First-principles data

Formula & Space group & Case & Functional & Near-Fermi-level density of states (DOS, window half-width ≈ 0.4 eV) [states/eV per atom] \\
\hline
Y$_4$Zn$_3$Sn & R$\bar{3}$m & Cd substitutional on Sn (Cd$_{Sn}$), 25% Cd & HSE06 & 0.548 \\